Simulation summary

r²SCAN+D4 run on C3F6 (space group P-1), at 4 GPa finished: calculated bandgap energy = 5.24 eV
LDA run on rhombohedral Cl6IRb (space group #166) finished: calculated bandgap energy = 1.94 eV
TM run on tetragonal Ca3PbSe4 (space group #123) finished: calculated bandgap energy = 1.21 eV
HSE run on orthorhombic ordered InAs0.5P0.5 (space group #74) finished: calculated bandgap energy = 0.00 eV
r²SCAN run on trigonal CoCuPd2Sn4 (space group #156), fixed CoAu2CuSn4 cell finished: calculated bandgap energy = 0.00 eV
OFR2 run on trigonal ordered Hf0.5Zr0.5Co2 (space group #164) finished: calculated bandgap energy = 0.00 eV
HSE run on tetragonal AlNi12Si3 (space group #123), uniaxial [001] strain of +4.5%, laterally clamped finished: calculated bandgap energy = 0.00 eV
r²SCAN run on orthorhombic Al3Zn3Zr2 (space group #47), -1.5% biaxial strain parallel to (100) finished: calculated bandgap energy = 0.00 eV
r²SCAN+D4 run on monoclinic C6H4N2O (space group #14), at a pressure of 0.5 GPa finished: calculated bandgap energy = 2.66 eV
MS0 run on monoclinic BIn2NP2 (space group #8) finished: calculated bandgap energy = 0.17 eV
r²SCAN run on orthorhombic Mn2Ni4PdPt (space group #47), +2.25% biaxial strain parallel to (001) finished: calculated bandgap energy = 0.00 eV
HSE run on tetragonal AlCoGa (space group #131), uniaxial [001] strain of +3%, laterally clamped finished: calculated bandgap energy = 0.00 eV
vdW-DF-cx run on triclinic C10H6N2Se2 (space group #2) finished: calculated bandgap energy = 0.45 eV
WC run on tetragonal AgAu (space group #141), relaxed from the Fddd structure finished: calculated bandgap energy = 0.00 eV
r²SCAN run on cubic MoNbNiRu (space group #216) finished: calculated bandgap energy = 0.00 eV
mBEEF run on Mo15Sn2Se19 (space group R-3c), -3% biaxial strain in the (0001) plane finished: calculated bandgap energy = 0.00 eV
HSE run on Sn6Ge7Pb3 (space group Pm) finished: calculated bandgap energy = 0.00 eV
HSE run on ScGa2 (space group Cmcm) finished: calculated bandgap energy = 0.00 eV
HSE run on orthorhombic B4PuRu (space group #65), +3% uniaxial strain parallel to [010] (remark: not the ground state) finished: calculated bandgap energy = 0.00 eV
HSE run on CHf2Se MAX phase, +1.6% biaxial strain parallel to (0001) finished: calculated bandgap energy = 0.00 eV
HSE12s run on monoclinic CoCu2Ni4 (space group #12) finished: calculated bandgap energy = 0.00 eV
HISS run on cubic Co2Ta (space group #227), +0.75% biaxial strain parallel to (001) finished: calculated bandgap energy = 0.00 eV
HSE run on Pd2TeSeO6 (space group Cm), +2% uniaxial strain along [010], other dimensions held finished: calculated bandgap energy = 2.58 eV
SCAN run on Pt2Ni3CuAl6 (space group Amm2) finished: calculated bandgap energy = 0.00 eV
SCAN0 run on KCuGaF6 (space group C2) finished: calculated bandgap energy = 6.58 eV
HSE12s run on cubic Au3Ir (space group #221) finished: calculated bandgap energy = 0.00 eV
GGA-PBEsol run on orthorhombic La4O8Pd (space group #65) finished: calculated bandgap energy = 1.36 eV
GGA-PBEsol run on monoclinic MnSi2Zr2 (space group #12) finished: calculated bandgap energy = 0.00 eV
GGA-PBEsol run on Fe2Ni7 (space group P-62m), -1.2% biaxial strain in the (10-10) plane finished: calculated bandgap energy = 0.00 eV
HSE run on orthorhombic Al3Ni3RuTi (space group #38), +0.8% uniaxial strain parallel to [100] finished: calculated bandgap energy = 0.00 eV
HSE run on orthorhombic Ag2HfSe3 (space group #36) finished: calculated bandgap energy = 1.53 eV
r²SCAN run on In2Ga2Te3S (space group Cm) (remark: doubtful: the cells may differ in a second way, such as a distortion that only some of them made, so their differences needn't come from the stated change) finished: calculated bandgap energy = 0.31 eV